DFT results

At the r²SCAN level, the (114) surface of Si2BP (I212121) shows an E_surf of 1.59 J m⁻².

At the r²SCAN level, a (101)-oriented ordered ZnSnAs0.5P1.5 surface (C2) shows an E_surf of 0.83 J m⁻².